DFT results

When TaTiCoRu5 (Pm) is calculated with SevenNet-0 (machine-learned potential), the K0 is 231 GPa.
When scheelite-type PbMoO4 is calculated with r2SCAN meta-GGA, the K0 is 76 GPa. Experimentally, it has a bulk modulus of 72.4 GPa (wulfenite, single crystal, 298 K, adiabatic).